[HISS] a regular C-C bond near the interface of SiO2 on the polar faces of 4H-SiC (model 4), 1.1 Å into the 4H-SiC from interface 1, the Si face, (0001), of 4H-SiC against SiO2, total charge 0, reaction: C-C + HCl → C-Cl + H-C (remark: one path at one site in one model; the climb out of an intermediate well exceeds this barrier; more than one step, with one saddle converged; not checked against measurements): reverse barrier = 0.25 eV
[HSE06-D3(BJ)//r2SCAN+rVV10] clean GaP(110), etch step *Ga + *PH2 + HBr(g) → *Ga-Br + PH3(g) (HBr turning PH2 into PH3; once the site has reacted with 2 HBr), surface unit cell of 1.25 nm² (remark: not checked against measurements; a higher saddle may lie on the way; the saddle covers only a later part of the step; the saddle covers only part of the step): reverse barrier (from the adsorbed products) = 0.73 eV
[HSE06-D3(BJ)//r2SCAN+rVV10 with a ωB97M-V cluster correction] Si(100)-(2×1), with one H on each dimer atom, reaction Si-H* + SiH3Me → Si-SiH2Me* + H2 (ligand exchange on a hydrogen-ended surface), 1.18 nm² cell (remark: not checked against measurements; a lower path may exist; a state may be no true minimum): reverse barrier (from the adsorbed products) = 2.64 eV
[HISS] normal Zn-O bond close to the amorphous Al2O3/ZnO(11-20) interface, 0.1 Å into the ZnO from interface 1, total charge 0, reaction: Zn-O + H2 → Zn-H + H-O (remark: one path at one site in one model; not checked against measurements): reverse barrier = 0.39 eV
[HSE06-D3(BJ)//r2SCAN+rVV10] SiO2 (amorphous, free surface OH: 1.4 nm⁻²), etch step (*O)SiF3 + HF(g) + NH3(g) → *OH + NH3(g) + SiF4(g) (HF breaking the last Si-O back bond, with NH3 as the proton's relay; once the site has reacted with 2 HF), Si site with initial Si-F bond lengths of 1.56, 1.57 and 1.58 Å and Si-O of 1.59 Å, cleavage of the 1.59 Å bond, 1.45 nm² surface cell (remark: r2SCAN+rVV10 missed its lab check on barriers; a barrierless path may exist; a higher saddle may lie on the way; one patch of a glass that a learned potential made; one site of one small amorphous model; the saddle covers only a later part of the step; the saddle covers only part of the step; the surface is metastable, as it has a lower form): reverse barrier (from the adsorbed products) = 0.12 eV
[RPBE] an O vacancy near the interface of Al2SiO5 on GaN(0001), 0.8 Å into the amorphous Al2SiO5 from interface 1, the Ga face, (0001), of GaN against Al2SiO5, total charge 0, reaction: the O vacancy + H2 → 2 H on its cations (remark: one path at one site in one model; not checked against measurements): reverse barrier = 1.22 eV
[HSE06-D3(BJ)//r2SCAN+rVV10 with a ωB97M-V cluster correction] amorphous Si3N4 with 4.3 NH2 and 4.3 NH per nm², etch step (*N)3SiF + HCl(g) → (*N)2SiClF + *NH (HCl breaking the Si-N back bond), at the Si that starts bonded to F at 1.61, N at 1.74, N at 1.74 and N at 1.75 Å, whose 1.74 Å bond breaks, 1.16 nm² cell (remark: r2SCAN+rVV10 missed its lab check on barriers; a higher saddle may lie on the way; its edge-sharing tetrahedra may be unusually reactive; one patch of a glass that a learned potential made; one site of one small amorphous model; the saddle covers only a later part of the step; the saddle covers only part of the step; the surface is metastable, as it has a lower form): reverse barrier = 1.81 eV
[r2SCAN meta-GGA] In dangling bond with two P and one O back bonds near the interface between Al2O3 and In-terminated InP(001), 0.4 Å into the InP from interface 2, the lower cation-terminated (001) face of InP against Al2O3, total charge 0, reaction: In-H → H in one of that atom's back bonds (remark: one path at one site in one model; the bonds that change differ from those named; the products have a lower arrangement; not checked against measurements): reverse barrier = 0.91 eV, reaction energy (final less initial state) = 0.29 eV